Calculated properties

Ir2CuAl4 (R-3m); PET-OMAD-S (machine-learned potential); bulk elastic modulus: 157 GPa
CdHg4SSeTe3 (Cm); DFT-PBEsol; bulk elastic modulus: 46 GPa
Sn3AlLu2O6 (C2/m, #12); DFT-PBEsol; bulk elastic modulus: 124 GPa
Al2RhNb (P4/mmm, #123); DFT (r2SCAN); bulk elastic modulus: 178 GPa
LuYLi2SeS3 (Pm, #6); DFT-PBEsol; bulk elastic modulus: 51 GPa
PtV6Si (Pm-3, #200); DFT (r2SCAN); bulk elastic modulus: 223 GPa
PbSnCl4 (P-1, #2); DFT-PBEsol; bulk elastic modulus: 22 GPa
TaZr2TiN4 (Pmm2); SevenNet-l3i5 (machine-learned potential); bulk elastic modulus: 285 GPa
Zr6ScGa2N3 (C2/m); MACE-MPA-0 (machine-learned potential); bulk elastic modulus: 112 GPa
In2ZrSi (I4/mmm, #139); PET-OMat-S (machine-learned potential); bulk elastic modulus: 76 GPa
Sc2ZnSSe3 (P1, #1); DFT-PBEsol; bulk elastic modulus: 27 GPa
AlIn3Sb3As (Pmm2, #25); DFT-PBEsol; bulk elastic modulus: 48 GPa